- hydroxylated wurtzite ZnO(0001) (5.6 bridging OH/nm²), surface Zn atom (bonded to 3 O, and to O of the adsorbate; 1.3 Å below the adsorbate-free surface's top heavy atom) beside intact adsorbed EtOH, coverage 0.92 × 10¹⁴ cm⁻²: r²SCAN on r²SCAN+rVV10 geometries (remark: the slab has an unscreened polarization field; at best metastable, as a reacted form is lower; a bond of the surface opens) Zn Bader charge (ground state) 1.29 e, final-state partial charge on Zn from Bader analysis, including the charge of the core hole 1.87 e
- amorphous InGaZnO4 surface at a coverage of 6.9 OH per nm², surface Zn atom (bonded to 4 O; 1.1 Å below the adsorbate-free surface's top heavy atom) beside intact adsorbed TiCl4, coverage 0.86 × 10¹⁴ cm⁻²: r²SCAN on r²SCAN+rVV10 geometries (remark: one small patch, and a learned potential made the glass; the surface is metastable, as it has a lower form; a bond of the surface opens) Zn Bader charge (ground state) 1.32 e, final-state partial charge on Zn from Bader analysis, including the charge of the core hole 1.92 e